Compound; System; Functional; Remark; Result
bare Ni(111); ordered monolayer of the phosphonic acid C8H19O3P (R-PO(OH)2 → RPO3H* + ½ H2, R = octyl); rev-vdW-DF2; "not checked against measurements; a small difference, which magnifies errors"; "differential reaction energy per molecule from 3.21 to 3.85 molecules/nm² (negative = favorable) -1.6 eV; differential reaction energy per molecule from 3.85 to 4.81 molecules/nm² (negative = favorable) -2.5 eV"
pristine Mo(110); "C atom (bonded to 2 H, O and C; one of 4 alike) of intact adsorbed Hf(OEt)4, surface concentration Γ = 0.65 nm⁻²"; RPBE ΔSCF on r²SCAN+rVV10 geometries; not checked against measurements; core-level C 1s binding-energy shift (relative to C bonded to 2 H, O and C in gaseous Hf(OEt)4, after adding the adsorbate-free surface's work function) -1.21 eV